{"compound": "Mn2Ga3", "space_group": "P-3m1", "system": "(01-11) surface", "method": "DFT (r2SCAN)", "surface energy γ [J m⁻²]": 1.12}
{"compound": "CaRu2As2", "space_group": "I4/mmm", "system": "(001) surface", "method": "r2SCAN+rVV10", "surface energy γ [J m⁻²]": 0.95}
{"compound": "Sn5Se6 (101)", "space_group": "C2/m", "method": "r2SCAN+rVV10", "surface energy γ [J m⁻²]": 0.33}
{"compound": "aluminium antimonide (AlSb)", "system": "(100) slab", "method": "r2SCAN+rVV10", "surface energy γ [J m⁻²]": 0.99}
{"compound": "silver orthothiophosphate (Ag3PS4)", "space_group": "I-42m", "system": "(101) slab", "method": "DFT (r2SCAN)", "surface energy γ [J m⁻²]": 0.25}
{"compound": "Zn5Hf3 (010)", "space_group": "Cmcm", "method": "DFT (r2SCAN)", "surface energy γ [J m⁻²]": 1.85}
{"compound": "Li3Au2In3", "space_group": "R3m", "system": "(01-18) surface", "method": "r2SCAN+rVV10", "surface energy γ [J m⁻²]": 0.80}
{"compound": "Fe3B2 (221)", "space_group": "P4/mbm", "method": "DFT-PBEsol", "surface energy γ [J m⁻²]": 2.97}
{"compound": "Hf5Ge3", "space_group": "P63/mcm", "system": "(0001) surface", "method": "DFT-PBEsol", "surface energy γ [J m⁻²]": 2.00}
{"compound": "half-Heusler yttrium platinum antimonide (210)", "method": "DFT (r2SCAN)", "surface energy γ [J m⁻²]": 1.30}
{"compound": "Fe3Pt4Al", "space_group": "Pmmm", "system": "(111) surface", "method": "DFT (r2SCAN)", "surface energy γ [J m⁻²]": 1.86}
{"compound": "antimony selenide bromide (SbSeBr)", "space_group": "Pnma", "system": "(101) slab", "method": "r2SCAN+rVV10", "surface energy γ [J m⁻²]": 0.20}